SnMgF₄ (space group P3m1) by DFT-PBE -> atomic volume 22.8 Å³/atom
Mo₃Li₂Se₄ (space group R3̄) by DFT-r2SCAN -> atomic volume 18.9 Å³/atom
AgCO₃ (space group Ama2) by rev-vdW-DF2 -> atomic volume 14.9 Å³/atom
LaCoC2 (space group Amm2) by DFT-r2SCAN -> atomic volume 13.6 Å³/atom
WBa₂O₅ (space group Pnma) by DFT-r2SCAN -> atomic volume 15.3 Å³/atom
calcium bromide iodide (CaIBr) (space group R3̄) by DFT-PBE -> atomic volume 55.6 Å³/atom
UGd₃N₄ (space group I4/mmm) by DFT-r2SCAN -> atomic volume 15.1 Å³/atom
MnTcCl6 (space group R-3) by r2SCAN+U -> atomic volume 22.7 Å³/atom